DFT results

[r²SCAN with HSE06 band edges] Y2ZnS4 in No. 62, vanadium on the zinc site (remark: further charges may be stable): unpaired electrons (charge +3) = 0.00, unpaired electrons (charge +2) = 1, unpaired electrons (charge +1) = 2, unpaired electrons (charge 0) = 3, unpaired electrons (charge -1) = 4
[r²SCAN] BaNiZrS3(100) slab in No. 63, BaNiZrS3-terminated, with BaNiZrS3 beneath: surface energy = 0.8 J/m2